First-principles data

TiPd7 (Fm-3m, no. 225), pressure: 3 GPa | DFT-r2SCAN | B0: 207 GPa
PtNi2CuAl4 (P4mm, no. 99) | MACE-MPA-0 (machine-learned potential) | B0: 168 GPa
rock-salt AlP | MACE-MPA-0 (machine-learned potential) | B0: 96 GPa [observed: AlP (F-43m): bulk modulus = 95 GPa]
ScNi2Cd (Fm-3m) | DFT (LDA) | B0: 161 GPa
Be2ZnCd5S8 (C2, no. 5) | MACE-MPA-0 (machine-learned potential) | B0: 59 GPa
Na2BeSnP2 (P3m1, no. 156), in the Na2BeGeP2 lattice | N12 | B0: 59 GPa
Hf2Sn (I4/mcm, no. 140) | PET-OMAD-S (machine-learned potential) | B0: 116 GPa
SrMgAl3 (I-4m2, no. 119) | SevenNet-0 (machine-learned potential) | B0: 42 GPa
HfNi2Zn (P4/mmm, no. 123) | DFT (LDA) | B0: 192 GPa
Ta5Mn4Ni (P4/mmm, no. 123) | DFT-r2SCAN | B0: 247 GPa
CuInSeS (C2), P1 order with 50% unlike pairs | PET-OMat-S (machine-learned potential) | B0: 54 GPa
Ti4NiAg (P4/mmm, no. 123) | DFT-PBEsol | B0: 138 GPa